Simulation summary

| Crystal | Case | Functional | Remark | 1σ width of the distribution of O K-edge absorption centroid shifts over 25 sites [eV] | Change in centroid energy of an atom's O K-edge absorption on introducing the defect, averaged over the 10 sites with a first coordination shell of 2 In and 2 Zn [eV] | Change in centroid energy of an atom's O K-edge absorption on introducing the defect, averaged over the 3 sites with a first coordination shell of 3 In and 1 Zn [eV] | Change in centroid energy of an atom's O K-edge absorption on introducing the defect, averaged over the 7 sites with a first coordination shell of 1 In and 3 Zn [eV] |
|---|---|---|---|---|---|---|---|
| amorphous In-Zn oxide (In:Zn = 1:1) | O atom (of those within 4 Å) whose 1s level changes most at an O vacancy (charge 0) | r2SCAN with a full core hole | such values missed their lab check; a learned potential made the glass; some sites may ionize in a larger cell; some sites aren't minima in HSE06; some sites include a lasting rearrangement of the glass | 0.15 | -0.10 | 0.05 | -0.08 |